Compound  System  Method  Kinetic energy of the SiCl centre-of-mass motion normal to the surface after 120.3 fs [eV]  Kinetic energy of the SiCl centre-of-mass motion normal to the surface after 148.9 fs [eV]  Kinetic energy of the SiCl centre-of-mass motion normal to the surface after 181.9 fs [eV]
Si<sub>0.5</sub>Ge<sub>0.5</sub>(100)-2×1:H (one per dimer atom) after H→Cl exchange at 4.9 per nm²  recoil ejection of SiCl from the surface, one run with SiCl recoiling as a unit at an initial 7.965 eV along the outward normal, bound to the surface by 3 Si–Ge bonds, its Si starting 2.03 Å below the uppermost atom, 1.22 nm² supercell at 0 K  r²SCAN molecular dynamics  1.12  0.87  0.69